According to PBEsol ΔSCF on r2SCAN+rVV10 geometries, a C atom (bonded to 2 H and 2 C) of intact adsorbed (2,4-dimethylpentadienyl)(ethylcyclopentadienyl)ruthenium on bare Mo(110) (coverage 0.89 per nm²) (remark: its lab check passed, but had no case like this; partly dissociated, with a bond stretched by over 18%; the hole is probably overscreened in this small cell; a charge-transfer final state, so the main line may lie higher) has a C 1s binding energy (referenced to the Fermi level, calibrated to one measured line) of 285.74 eV. According to PBEsol on HSE06 geometries, Cr on Si's site in β-Si3N4 (P63/m) (charge -2, spin 2, about Cs symmetry, nucleus: N with 2 Si at 1.66 Å and 1 Cr at 1.96 Å, 1.96 Å from the atom with the most spin) has an a_iso(¹⁴N) of -3.25 MHz, a ¹⁴N anisotropic hyperfine constant b (A∥ = a + 2b) of 0.46 MHz and a net spin within the atom's Voronoi cell of 0.077 electrons. According to CCSD(T)//ωB97X-D3(BJ), the gas-phase dissociative ionization e⁻ + iPrNH2 → (CH3)2CNH2 + H⁺ + 2 e⁻ (parent molecule: isopropylamine) has a thermochemical onset at 0 K of 17.47 eV. At the r2SCAN meta-GGA level, Sb replacing Ag at the peak of the γ-surface path for a 1/6[11-2] displacement on (111) in silver (#225) (remark: not checked against measurements) shows an E_seg at the site nearest the fault plane, negative for binding of -0.081 eV and a change in fault energy per 1% of sites, estimated for a dilute random solid solution of -2.6 mJ/m². According to r2SCAN molecular dynamics, one impact of a neutral 6.8 eV Xe atom on clean (111) surface of platinum (incident at 30° from the normal, on a line that passes 1.38 Å from Pt at the top and 1.12 Å from Pt at the top, slab at 0 K, depths below the host's highest atom, negative above it) (remark: one trajectory, not a mean) has an instantaneous separation r between the projectile and its nearest neighbour at 123.2 fs of 2.56 angstrom, an instantaneous separation r between the projectile and its nearest neighbour at 153.2 fs of 2.55 angstrom, an instantaneous separation r between the projectile and its nearest neighbour at 212.2 fs of 3.21 angstrom, an instantaneous separation r between the projectile and its nearest neighbour at 241.1 fs of 3.64 angstrom, an instantaneous separation r between the projectile and its nearest neighbour at 270.2 fs of 4.11 angstrom and an instantaneous separation r between the projectile and its nearest neighbour at 328.8 fs of 4.73 angstrom. According to HSE06 ΔSCF on r2SCAN geometries, a Zn atom (neighbours O at 1.92, 1.99, 2.02 and 2.09 Å; nearest metal Ga at 2.84 Å) in amorphous InGaZnO4 of low density (5.53 g/cm³) (defect-free, quenched sample 3) (remark: not checked against measurements; a learned potential made the glass) has a Zn 2p XPS binding energy shift vs. the mean over Zn atoms in the defect-free film of 0.04 eV. According to GGA-PBEsol, polar o-Hf₀.₅Zr₀.₅O₂ with 6.25% of the cations replaced by Co and 3.12% of the O sites left vacant as compensation (stress-free, one quasi-random Hf15Zr15Co2O62 cell, uniform polarization reversal with the polar and spacer layers swapping roles) (remark: not checked against measurements) has an activation barrier for ferroelectric switching of 46.6 meV per formula unit and an energy of the switched state referenced to the as-built state, dopants staying on the same sites of 34.5 meV per formula unit. According to r2SCAN+rVV10, an adatom of F on free-standing monolayer h-BN (remark: depends on the cell's size; the conduction band edge is a weakly bound state; such values missed their lab check) has a (0/+1) defect level below the bottom of the conduction band of 5.70 eV.